Simulation summary

According to PET-MAD-S 1.6 (machine-learned potential), Sn3PbF8 in Pm-3m, cubic (remark: doubtful: the cell and its end members may not have kept one structure) has an energy of mixing from PbF2 and SnF2 in the Fm-3m structure of 1.781 meV/atom.
At the DFT-PBE level, SnPbF4 in P4/mmm, tetragonal (remark: doubtful: it includes the strain energy of another functional's geometry) shows an energy of mixing from PbF2 and SnF2 in the Fm-3m structure of 0.537 meV/atom.